* trimolybdenum silicide (Mo3Si) in Pm-3n, #223, 0.2 at.% excess Si: r2SCAN + dilute-defect thermodynamics (remark: this method missed its lab check on diffusion in compounds; a lower path may exist; the path's top is no true saddle, so the barrier is a little low) effective activation energy at 300 °C of diffusion by the Si interstitial, formation plus migration 5.56 eV